According to HSE06 hybrid DFT, bismuth substituting for tin in zeta-Sn3Cu10 (P6_3/m, No. 176) (1-in-6 replacement) has a substitution energy E_sub of 0.8 eV.
According to r2SCAN meta-GGA, aluminum substituting for zinc (site 3 of 3) in orthorhombic cadmium zinc oxide CdZn6O7 (Imm2, No. 44) (1-in-12 replacement) has a substitution energy E_sub of -3.3 eV.
At the HSE06+D3(BJ) level, Zr substituting for Y in YSnSe2O (Cmme) (1 in 6) (remark: doubtful: it includes the strain energy of another functional's geometry) shows a substitution energy E_sub of 0.1 eV.
At the MACE-MPA-0 (machine-learned potential) level, Na substituting for Ti in B2 TiRu (Pm-3m) (1 in 16) shows a substitution energy E_sub of 3.7 eV.
According to r2SCAN meta-GGA, Ga substituting for Mg in akimotoite (MgSiO3) (R-3) (1 in 14) (remark: doubtful: the cell isn't fully relaxed) has a substitution energy E_sub of 5.3 eV.
At the r2SCAN meta-GGA level, iron substituting for tungsten in tetragonal WO3 (P4/ncc, No. 130) (1-in-8 replacement) shows a substitution energy E_sub of 7.9 eV.
According to DFT (PBEsol), zinc substituting for aluminum in trigonal aluminum tin oxide AlSnO3 (P-31m, No. 162) (1-in-6 replacement) has a substitution energy E_sub of 6.3 eV.
At the DFT (PBEsol) level, lead substituting for indium (site 2 of 2) in rhombohedral indium gallium phosphide In2GaP3 (R3, No. 146) (1-in-16 replacement) shows a substitution energy E_sub of 1.5 eV.
At the OFR2 level, Bi substituting for Hf (site 1 of 2) in Hf2ZrTaS8 (P2/m) (1 in 4) (remark: doubtful: it includes the strain energy of another functional's geometry) shows a substitution energy E_sub of 5.2 eV.
At the HSE06 hybrid DFT level, selenium substituting for arsenic (next to 2 Al and 2 B) in tetragonal AlBAs2 (P-4m2, No. 115) (1-in-16 replacement) (remark: doubtful: it includes the strain energy of another functional's geometry) shows a substitution energy E_sub of 0.9 eV.
At the r²SCAN+SOC level, iodine substituting for tellurium in tetragonal GaPd7As2Te2 (I4/mmm, No. 139) (1-in-4 replacement) (remark: doubtful: it includes the strain energy of another functional's geometry) shows a substitution energy E_sub of 0.4 eV.
At the r²SCAN-L level, silicon substituting for gallium in tetragonal ordered Ga0.25Al0.75As0.5Sb0.5 (P-4m2, No. 115) (1-in-4 replacement) (remark: doubtful: it includes the strain energy of another functional's geometry) shows a substitution energy E_sub of 1.7 eV.
At the HSE06 hybrid DFT level, Co substituting for Ru in SrRu2GeP (I4mm) (1 in 10) shows a substitution energy E_sub of 1.0 eV.
According to rMS-RPBEl, lithium substituting for iridium in tetragonal iridium oxide IrO2 (P4_2/mnm, No. 136) (1-in-8 replacement) (remark: doubtful: it includes the strain energy of another functional's geometry) has a substitution energy E_sub of -2.0 eV.
According to rVV10, aluminum substituting for osmium in rhombohedral lithium osmium chloride Li2OsCl6 (R-3, No. 148) (1-in-4 replacement) has a substitution energy E_sub of -4.5 eV.
According to r2SCAN meta-GGA, aluminum substituting for silicon in cubic Ba3SiO5 (P-43m, No. 215) (1-in-4 replacement) has a substitution energy E_sub of 2.6 eV.